Calculated properties

ordered Zr0.5Hf0.5N (P4/mmm) by r²SCAN => average DOS within approximately ±0.2 eV of the Fermi level 0.303 states/eV per atom, ⟨vF⟩ 10.29 10⁵ m/s
lithium niobium vanadium fluoride Li2NbVF6 (R3), +2.25% shear strain between [0001] and [11-20] by LDA (remark: doubtful) => calculated band gap Eg 0.38 eV